DFT results

MgZr3Ti2 (P4/mmm), point defect Ag_Mg, 1-in-4 replacement
functional: DFT-PBEsol
density of states within about 0.4 eV of the Fermi energy: 1.136 states/eV per atom

USb2 (P4/nmm)
functional: BEEF-vdW
density of states within about 0.4 eV of the Fermi energy: 1.949 states/eV per atom
largest on-site spin moment: 2.018 Bohr magnetons
experiment: ordered moment = 1.9 μB (ZrSiS type, for U)

GeSi12C (R3m)
functional: r2SCAN+SOC
density of states within about 0.4 eV of the Fermi energy: 0.042 states/eV per atom

RhPd2Cu5 (I4/mmm)
functional: r2SCAN+SOC
density of states within about 0.4 eV of the Fermi energy: 0.871 states/eV per atom